## cubic KBaSb (space group F-43m)
PET-OMat-S (machine-learned potential) results
remark: without LO-TO splitting
top zone-centre optical mode: 112 cm⁻¹

## hexagonal ScNb3Zr2 (space group P-62m)
PBEsol results
remark: without LO-TO splitting
top zone-centre optical mode: 242 cm⁻¹